DFT results

Task: estimate the HSE06 result for Fe₇Ni (Fm3̄m) (remark: not the ground state).
Answer: volume 12.5 Å³/atom